DFT results

HfZrTi6Pd8In4Sb4 (C2) by HSE12 (remark: doubtful: it includes the strain energy of another functional's geometry) -> E_mix (ref. ZrTi3Pd4In2Sb2 and HfTi3Pd4In2Sb2, both C2) 0.008 meV per atom